DFT results

Crystal; Case; Functional; Remark; Core-level Ga 2p binding-energy shift (relative to its element's mean in the defect-free film) [eV]
low-density a-InGaZnO4 (ρ = 4.75 g/cm³); "Ga atom (neighbours O at 1.79, 1.85, 1.86 and 1.94 Å; nearest metal Zn at 2.76 Å; 1.73 Å from the defect) at an O vacancy (charge +2; the missing O was bonded to 2 In and 1 Ga; nearest metals Ga at 1.7 Å, In at 2.5 Å, In at 2.7 Å, Zn at 3.1 Å and In at 3.4 Å)"; r2SCAN ΔSCF; "not checked against measurements; a learned potential made the glass; without the cell's charged background, about 0.2 eV higher per unit of positive charge"; 0.56